Relaxed structures from a DFT study of Mn on Si's site at the Lomer edge dislocation in Si (Fd-3m)

They can include metastable forms and reference structures, such as a clean host or a free molecule. Learned potentials proposed many of the starting structures, and made any amorphous part.

The defect in the dipole's cell (MnSi559, charge -1, net moment 4 μB), relaxed in r2SCAN:
560
Lattice="19.118 -19.3038 -1.9265 19.1181 19.3038 1.9234 0 0 15.3992" pbc="T T T"
Si 19.149 -17.241 -0.002
Si 21.183 -15.867 -0.002
Si 17.32 -15.845 -0.002
Si 15.878 -11.682 -0.002
Si 19.614 -11.744 -0.002
Si 23.462 -11.736 -0.002
Si 12.096 -11.587 -0.002
Si 21.541 -10.351 -0.002
Si 25.445 -10.374 -0.002
Si 14.021 -10.314 -0.002
Si 17.77 -10.321 -0.002
Si 8.274 -6.464 0
Si 12.117 -6.465 -0.001
Si 15.824 -6.314 -0.001
Si 19.536 -6.193 -0.002
Si 23.403 -6.169 -0.001
Si 27.355 -6.041 -0.003
Si 31.276 -6.041 -0.003
Si 10.196 -5.232 -0.001
Si 6.492 -5.013 0
Si 13.901 -5.018 -0.001
Si 17.581 -4.82 -0.001
Si 21.404 -4.805 0
Si 25.296 -4.743 -0.002
Si 33.336 -4.741 -0.003
Si 29.317 -4.578 -0.003
Si 9.01 -1.236 0
Si 11.394 -1.237 0
Si 5.408 -0.758 0.001
Si 15 -0.759 0
Si 1.532 -0.702 0.001
Si 18.885 -0.7 0.004
Si 35.894 -0.662 -0.002
Si 22.783 -0.648 0.009
Si 26.734 -0.555 -0.028
Si 31.964 -0.552 -0.008
Si 18.835 -18.591 1.923
Si 17.548 -14.489 1.919
Si 21.377 -14.496 1.921
Si 19.507 -13.113 1.921
Si 23.384 -13.139 1.922
Si 15.793 -12.998 1.92
Si 10.191 -9.005 1.923
Si 14.035 -9.022 1.92
Si 17.777 -8.984 1.922
Si 21.547 -8.959 1.922
Si 25.449 -8.939 1.922
Si 29.314 -8.932 1.922
Si 8.261 -7.738 1.925
Si 12.123 -7.742 1.922
Si 15.882 -7.632 1.922
Si 19.625 -7.563 1.923
Si 23.468 -7.574 1.922
Si 27.377 -7.488 1.922
Si 10.199 -3.986 1.924
Si 6.587 -3.712 1.925
Si 13.814 -3.715 1.923
Si 17.402 -3.459 1.923
Si 21.238 -3.43 1.923
Si 25.191 -3.341 1.922
Si 33.46 -3.343 1.922
Si 29.319 -3.117 1.923
Si 8.511 -2.469 1.924
Si 11.889 -2.473 1.924
Si 4.986 -2.092 1.925
Si 15.416 -2.096 1.923
Si 19.217 -2.054 1.923
Si 23.088 -2.02 1.924
Si 35.562 -2.018 1.922
Si 27.085 -1.888 1.923
Si 31.568 -1.896 1.922
Si 7.936 1.899 1.924
Si 12.474 1.898 1.924
Si 3.917 2.027 1.925
Si 16.506 2.028 1.924
Si 20.43 2.073 1.925
Si 24.333 2.147 1.925
Mn 27.104 2.074 1.916
Si 34.421 2.11 1.921
Si 30.818 2.51 1.922
Si 10.203 3.111 1.924
Si 6.033 3.343 1.924
Si 14.378 3.342 1.925
Si 18.364 3.44 1.925
Si 22.269 3.482 1.924
Si 28.832 3.715 1.921
Si 32.789 3.718 1.921
Si 25.832 3.986 1.926
Si 8.257 7.48 1.924
Si 12.136 7.48 1.924
Si 16.045 7.568 1.925
Si 19.886 7.569 1.925
Si 23.608 7.645 1.924
Si 27.371 7.751 1.923
Si 10.196 8.922 1.924
Si 14.063 8.931 1.924
Si 17.96 8.959 1.925
Si 21.721 9.003 1.924
Si 25.456 9.024 1.924
Si 29.303 9.014 1.923
Si 23.68 13.005 1.924
Si 16.11 13.137 1.924
Si 19.973 13.119 1.924
Si 18.108 14.504 1.924
Si 21.926 14.496 1.924
Si 19.184 -17.246 3.847
Si 21.204 -15.866 3.847
Si 17.371 -15.844 3.846
Si 15.875 -11.684 3.843
Si 19.613 -11.744 3.845
Si 23.461 -11.736 3.846
Si 12.08 -11.605 3.815
Si 21.54 -10.352 3.846
Si 25.445 -10.374 3.847
Si 14.009 -10.327 3.831
Si 17.768 -10.322 3.846
Si 8.274 -6.463 3.85
Si 12.117 -6.466 3.847
Si 15.825 -6.313 3.846
Si 19.537 -6.193 3.847
Si 23.403 -6.17 3.846
Si 27.355 -6.041 3.848
Si 31.276 -6.041 3.848
Si 10.197 -5.232 3.849
Si 13.902 -5.018 3.847
Si 17.581 -4.819 3.847
Si 21.404 -4.805 3.846
Si 25.297 -4.744 3.846
Si 33.336 -4.741 3.848
Si 29.318 -4.578 3.848
Si 9.01 -1.235 3.849
Si 11.395 -1.237 3.848
Si 5.408 -0.758 3.849
Si 15 -0.759 3.846
Si 1.531 -0.701 3.848
Si 18.884 -0.702 3.844
Si 35.892 -0.66 3.844
Si 22.781 -0.649 3.839
Si 7.545 0.549 3.849
Si 12.86 0.547 3.849
Si 3.596 0.672 3.849
Si 16.814 0.67 3.847
Si 20.707 0.713 3.847
Si 24.617 0.77 3.849
Si 34.077 0.761 3.846
Si 10.198 4.571 3.849
Si 6.163 4.741 3.849
Si 14.232 4.739 3.848
Si 18.132 4.808 3.847
Si 32.979 5.019 3.838
Si 29.214 5.12 3.759
Si 8.23 6.032 3.849
Si 12.164 6.031 3.848
Si 16.124 6.165 3.849
Si 19.993 6.197 3.845
Si 31.139 6.394 3.812
Si 14.061 10.366 3.849
Si 17.958 10.35 3.85
Si 16.038 11.735 3.85
Si 23.612 11.694 3.85
Si 12.134 11.816 3.849
Si 19.875 11.753 3.849
Si 18.286 15.874 3.849
Si 22.115 15.852 3.849
Si 20.304 17.256 3.848
Si 10.196 -10.274 3.856
Si 6.492 -5.013 3.85
Si 26.732 -0.555 3.874
Si 31.962 -0.551 3.852
Si 28.169 1.237 3.9
Si 30.51 1.233 3.856
Si 21.954 4.824 3.85
Si 25.579 5.114 3.908
Si 23.652 6.37 3.876
Si 27.4 6.504 3.871
Si 21.72 10.336 3.851
Si 25.454 10.305 3.85
Si 18.839 -18.589 5.773
Si 17.565 -14.487 5.771
Si 21.385 -14.496 5.772
Si 19.518 -13.11 5.771
Si 23.389 -13.138 5.772
Si 15.814 -12.991 5.773
Si 10.199 -8.997 5.779
Si 14.032 -9.03 5.758
Si 17.777 -8.985 5.77
Si 21.547 -8.96 5.77
Si 25.448 -8.94 5.772
Si 29.314 -8.933 5.772
Si 8.264 -7.736 5.776
Si 12.129 -7.737 5.775
Si 15.878 -7.636 5.765
Si 19.624 -7.563 5.771
Si 23.467 -7.575 5.771
Si 27.377 -7.491 5.772
Si 10.199 -3.985 5.773
Si 6.586 -3.71 5.774
Si 13.814 -3.714 5.771
Si 17.4 -3.46 5.771
Si 21.235 -3.428 5.768
Si 25.169 -3.361 5.782
Si 33.458 -3.343 5.775
Si 29.319 -3.126 5.779
Si 8.511 -2.469 5.773
Si 11.889 -2.472 5.773
Si 4.985 -2.09 5.774
Si 15.415 -2.094 5.771
Si 19.213 -2.052 5.77
Si 23.084 -2.015 5.768
Si 35.559 -2.014 5.77
Si 27.071 -1.933 5.784
Si 31.562 -1.9 5.775
Si 7.938 1.899 5.774
Si 12.461 1.896 5.773
Si 3.93 2.025 5.774
Si 16.469 2.022 5.772
Si 20.33 2.054 5.771
Si 24.13 2.099 5.768
Si 34.501 2.1 5.769
Si 27.625 2.451 5.794
Si 30.985 2.484 5.768
Si 10.199 3.11 5.773
Si 6.039 3.343 5.774
Si 14.358 3.341 5.773
Si 18.311 3.437 5.773
Si 22.14 3.46 5.771
Si 25.72 3.727 5.774
Si 32.906 3.726 5.77
Si 29.286 3.993 5.761
Si 8.257 7.48 5.774
Si 12.136 7.479 5.773
Si 16.045 7.568 5.774
Si 19.888 7.566 5.773
Si 23.596 7.664 5.798
Si 27.385 7.775 5.788
Si 10.196 8.921 5.773
Si 14.063 8.931 5.774
Si 17.961 8.957 5.774
Si 21.71 9.014 5.786
Si 25.455 9.027 5.779
Si 23.681 13.006 5.775
Si 16.11 13.138 5.775
Si 19.973 13.118 5.775
Si 18.108 14.504 5.774
Si 21.926 14.497 5.775
Si 19.187 -17.246 7.698
Si 21.206 -15.865 7.697
Si 17.376 -15.841 7.697
Si 15.886 -11.678 7.698
Si 19.618 -11.743 7.697
Si 23.464 -11.736 7.697
Si 12.117 -11.559 7.698
Si 21.543 -10.352 7.696
Si 25.447 -10.375 7.697
Si 10.193 -10.284 7.699
Si 14.039 -10.295 7.698
Si 17.776 -10.318 7.698
Si 8.276 -6.46 7.699
Si 12.123 -6.46 7.698
Si 15.818 -6.323 7.697
Si 19.535 -6.194 7.696
Si 23.394 -6.179 7.701
Si 27.351 -6.046 7.699
Si 31.276 -6.045 7.7
Si 10.199 -5.23 7.699
Si 6.493 -5.01 7.699
Si 13.905 -5.013 7.697
Si 17.576 -4.826 7.696
Si 21.402 -4.805 7.694
Si 25.285 -4.756 7.702
Si 33.335 -4.743 7.698
Si 29.316 -4.585 7.7
Si 9.008 -1.237 7.699
Si 11.391 -1.239 7.699
Si 5.408 -0.758 7.7
Si 14.989 -0.763 7.697
Si 1.532 -0.703 7.699
Si 18.862 -0.71 7.697
Si 22.738 -0.667 7.696
Si 35.893 -0.662 7.696
Si 26.675 -0.56 7.696
Si 31.949 -0.542 7.696
Si 7.546 0.549 7.699
Si 12.853 0.547 7.698
Si 3.598 0.672 7.699
Si 16.799 0.669 7.698
Si 20.673 0.71 7.697
Si 24.547 0.765 7.697
Si 34.083 0.769 7.696
Si 28.116 1.241 7.714
Si 30.493 1.25 7.695
Si 10.197 4.57 7.699
Si 6.166 4.741 7.698
Si 14.228 4.739 7.699
Si 18.123 4.808 7.698
Si 21.938 4.817 7.697
Si 25.609 5.031 7.696
Si 33.005 5.026 7.695
Si 29.302 5.229 7.694
Si 8.232 6.032 7.698
Si 12.162 6.031 7.698
Si 16.12 6.166 7.699
Si 19.986 6.197 7.698
Si 23.682 6.321 7.7
Si 27.392 6.481 7.699
Si 31.216 6.469 7.694
Si 17.958 10.349 7.7
Si 21.716 10.343 7.708
Si 25.456 10.309 7.702
Si 14.06 10.366 7.699
Si 16.038 11.733 7.699
Si 23.612 11.695 7.701
Si 12.133 11.814 7.699
Si 19.871 11.757 7.704
Si 18.284 15.878 7.698
Si 22.114 15.855 7.698
Si 20.302 17.259 7.697
Si 18.839 -18.589 9.623
Si 17.566 -14.487 9.624
Si 21.385 -14.496 9.623
Si 19.519 -13.109 9.623
Si 23.389 -13.138 9.622
Si 15.814 -12.991 9.623
Si 10.199 -8.997 9.619
Si 14.033 -9.028 9.637
Si 17.778 -8.983 9.625
Si 21.543 -8.965 9.623
Si 25.447 -8.942 9.623
Si 29.314 -8.935 9.622
Si 8.264 -7.735 9.623
Si 12.129 -7.736 9.621
Si 15.879 -7.634 9.63
Si 19.626 -7.561 9.624
Si 23.462 -7.584 9.623
Si 27.376 -7.494 9.622
Si 10.198 -3.985 9.624
Si 6.585 -3.711 9.625
Si 13.811 -3.716 9.625
Si 17.394 -3.464 9.621
Si 21.224 -3.437 9.623
Si 25.164 -3.353 9.622
Si 33.456 -3.342 9.622
Si 29.311 -3.119 9.622
Si 8.509 -2.47 9.624
Si 11.888 -2.473 9.624
Si 4.985 -2.091 9.625
Si 15.411 -2.095 9.624
Si 19.205 -2.057 9.622
Si 23.065 -2.022 9.623
Si 35.56 -2.015 9.622
Si 27.055 -1.905 9.623
Si 31.56 -1.894 9.622
Si 7.938 1.899 9.624
Si 12.458 1.896 9.624
Si 3.931 2.025 9.624
Si 16.463 2.022 9.624
Si 20.319 2.053 9.623
Si 24.115 2.099 9.624
Si 34.506 2.102 9.621
Si 27.61 2.47 9.619
Si 30.991 2.477 9.622
Si 10.198 3.11 9.624
Si 6.04 3.344 9.624
Si 14.354 3.342 9.624
Si 18.303 3.438 9.624
Si 22.128 3.461 9.624
Si 25.701 3.733 9.623
Si 32.91 3.726 9.621
Si 29.297 3.987 9.622
Si 8.258 7.479 9.623
Si 12.136 7.478 9.624
Si 16.044 7.567 9.624
Si 19.886 7.565 9.624
Si 23.614 7.632 9.624
Si 27.38 7.754 9.623
Si 10.197 8.92 9.624
Si 14.063 8.929 9.624
Si 17.961 8.957 9.624
Si 21.725 8.994 9.624
Si 25.458 9.02 9.624
Si 23.68 13.01 9.623
Si 16.109 13.137 9.625
Si 19.968 13.127 9.624
Si 18.103 14.51 9.623
Si 21.925 14.5 9.623
Si 19.184 -17.246 11.548
Si 21.204 -15.866 11.548
Si 17.371 -15.844 11.548
Si 23.461 -11.737 11.548
Si 21.539 -10.353 11.549
Si 25.445 -10.376 11.548
Si 10.196 -10.274 11.542
Si 17.768 -10.321 11.55
Si 8.274 -6.463 11.549
Si 12.117 -6.466 11.55
Si 23.395 -6.179 11.544
Si 27.352 -6.045 11.545
Si 31.277 -6.045 11.544
Si 10.197 -5.231 11.549
Si 6.492 -5.013 11.55
Si 25.285 -4.756 11.542
Si 33.335 -4.743 11.546
Si 29.317 -4.584 11.544
Si 9.008 -1.237 11.549
Si 11.391 -1.239 11.549
Si 14.989 -0.761 11.549
Si 1.532 -0.703 11.55
Si 18.862 -0.711 11.549
Si 22.738 -0.667 11.55
Si 35.892 -0.661 11.547
Si 26.675 -0.56 11.55
Si 31.949 -0.542 11.547
Si 7.546 0.549 11.549
Si 12.853 0.547 11.549
Si 3.598 0.672 11.55
Si 16.799 0.67 11.549
Si 20.673 0.71 11.549
Si 34.083 0.769 11.546
Si 28.115 1.241 11.525
Si 30.492 1.249 11.549
Si 10.197 4.57 11.549
Si 6.166 4.741 11.549
Si 14.228 4.739 11.55
Si 33.006 5.026 11.547
Si 8.232 6.032 11.549
Si 12.163 6.031 11.55
Si 16.12 6.166 11.55
Si 23.683 6.32 11.547
Si 27.393 6.48 11.547
Si 31.217 6.469 11.548
Si 17.958 10.349 11.549
Si 21.716 10.343 11.539
Si 25.456 10.31 11.544
Si 14.062 10.363 11.549
Si 16.039 11.732 11.549
Si 23.612 11.696 11.546
Si 12.135 11.809 11.549
Si 19.872 11.757 11.544
Si 18.284 15.877 11.55
Si 22.114 15.854 11.549
Si 20.303 17.258 11.548
Si 15.875 -11.683 11.552
Si 19.612 -11.745 11.55
Si 12.081 -11.604 11.58
Si 14.009 -10.326 11.564
Si 15.825 -6.312 11.551
Si 19.536 -6.192 11.55
Si 13.901 -5.017 11.55
Si 17.581 -4.817 11.55
Si 21.403 -4.803 11.552
Si 5.408 -0.758 11.55
Si 24.546 0.765 11.55
Si 18.124 4.808 11.55
Si 21.939 4.817 11.551
Si 25.61 5.03 11.551
Si 29.302 5.229 11.551
Si 19.987 6.197 11.55
Si 27.627 2.45 13.447
Si 23.597 7.663 13.449
Si 18.836 -18.591 13.473
Si 17.547 -14.489 13.475
Si 21.376 -14.496 13.473
Si 19.507 -13.113 13.474
Si 23.384 -13.139 13.473
Si 15.792 -12.997 13.476
Si 10.191 -9.005 13.475
Si 14.035 -9.022 13.476
Si 17.777 -8.984 13.474
Si 21.547 -8.959 13.473
Si 25.448 -8.939 13.472
Si 29.314 -8.933 13.472
Si 8.262 -7.738 13.474
Si 12.123 -7.742 13.475
Si 15.882 -7.631 13.474
Si 19.625 -7.563 13.473
Si 23.467 -7.575 13.473
Si 27.377 -7.49 13.472
Si 10.198 -3.985 13.474
Si 6.586 -3.712 13.475
Si 13.813 -3.714 13.475
Si 17.401 -3.457 13.476
Si 21.236 -3.427 13.478
Si 25.169 -3.361 13.461
Si 33.458 -3.344 13.469
Si 29.319 -3.126 13.465
Si 8.51 -2.469 13.474
Si 11.888 -2.472 13.475
Si 4.985 -2.091 13.475
Si 15.415 -2.094 13.474
Si 19.214 -2.05 13.477
Si 23.084 -2.014 13.478
Si 35.561 -2.016 13.472
Si 27.071 -1.933 13.461
Si 31.563 -1.9 13.468
Si 7.938 1.899 13.474
Si 12.461 1.896 13.475
Si 3.93 2.025 13.475
Si 16.469 2.023 13.475
Si 20.331 2.054 13.477
Si 24.131 2.099 13.48
Si 34.502 2.1 13.472
Si 30.986 2.483 13.475
Si 10.199 3.11 13.475
Si 6.039 3.343 13.474
Si 14.358 3.342 13.475
Si 18.311 3.437 13.476
Si 22.14 3.46 13.477
Si 25.721 3.726 13.474
Si 32.907 3.726 13.472
Si 29.287 3.992 13.483
Si 8.256 7.479 13.474
Si 12.136 7.478 13.475
Si 16.045 7.567 13.475
Si 19.888 7.565 13.475
Si 27.385 7.775 13.458
Si 10.196 8.92 13.475
Si 14.063 8.929 13.475
Si 17.961 8.956 13.475
Si 21.711 9.014 13.462
Si 25.455 9.027 13.468
Si 23.68 13.006 13.473
Si 16.11 13.137 13.473
Si 19.973 13.119 13.473
Si 18.108 14.504 13.473
Si 21.926 14.497 13.473
Si 28.174 1.234 15.337
Si 25.579 5.112 15.341
Si 7.545 0.548 15.399
Si 12.86 0.547 15.399
Si 3.597 0.671 15.399
Si 16.814 0.67 15.399
Si 20.709 0.714 15.401
Si 24.619 0.771 15.399
Si 34.079 0.76 15.395
Si 30.514 1.233 15.388
Si 10.198 4.571 15.399
Si 6.163 4.741 15.399
Si 14.232 4.739 15.4
Si 18.132 4.808 15.401
Si 21.953 4.823 15.398
Si 32.979 5.019 15.404
Si 8.23 6.031 15.399
Si 12.164 6.031 15.4
Si 16.125 6.165 15.4
Si 19.992 6.197 15.403
Si 23.652 6.369 15.37
Si 31.139 6.396 15.43
Si 27.4 6.503 15.375
Si 17.958 10.35 15.398
Si 21.721 10.336 15.396
Si 25.455 10.305 15.397
Si 14.061 10.366 15.398
Si 16.039 11.734 15.398
Si 23.613 11.694 15.397
Si 12.134 11.814 15.398
Si 19.876 11.752 15.398
Si 18.285 15.875 15.398
Si 22.114 15.853 15.399
Si 20.303 17.257 15.399
Si 29.215 5.121 15.484
